Calculated properties

| Formula | Space group | Functional | Result |
|---|---|---|---|
| VMgB4 | P6/mmm | r²SCAN | elastic stiffness C11 587 GPa; elastic stiffness C12 50.3 GPa; elastic stiffness C13 31.2 GPa; elastic stiffness C33 386 GPa; elastic stiffness C44 109 GPa |
| YbSiCl | P-3m1 | r2SCAN+rVV10 | formation energy from the elements -1.6 eV/atom |